DFT results

Compound; Functional; Elastic shear modulus [GPa]; Young modulus [GPa]
trigonal K₂GeF₆; r²SCAN; 17; 43